Calculated properties

Within r2SCAN+SOC, Nb4CN3 (Pm) is found to have a D(E) averaged from about 0.2 eV below to about 0.2 eV above EF of 0.409 states/eV per atom.
Within TPSS, orthorhombic calcium yttrium germanide (CaYGe2) (Amm2) is found to have a D(E) averaged from about 0.2 eV below to about 0.2 eV above EF of 0.557 states/eV per atom and a mean magnitude of the group velocity on the Fermi surface of 3.722 10⁵ m/s.